| Compound | Case | Method | Remark | Transition-state energy referenced to the vapor-phase reactant [eV] |
|---|---|---|---|---|
| reaction RuF5* → RuF4* + F* on Al-terminated RuAl(100) precovered with 2.8 CH3CH(CH2)CH3 per nm² | 1.07 nm² cell | rev-vdW-DF2 | this method missed its lab check on clean surfaces' barriers; any barrier to entering the layer is left out | -7.84 |